Calculated properties

Compound & Symmetry & Theory & Result \\
\hline
tetragonal zinc metagermanate & P4/mbm & r²SCAN+rVV10 & theoretical density 4.07 g/cc; signed distance to the hull of all other phases (positive above) 179 meV atom⁻¹; E_coh 4.49 eV atom⁻¹ \\
monoclinic lanthanum palladium thorium telluride La4Pd2ThTe8 & C2 & G₀W₀@r²SCAN (with r²SCAN's spin-orbit coupling added) & minimum vertical band gap from one-shot GW with spin-orbit coupling 1.17 eV; calculated offset of the smallest direct gap above the band gap in G0W0 with SOC 0.05 eV \\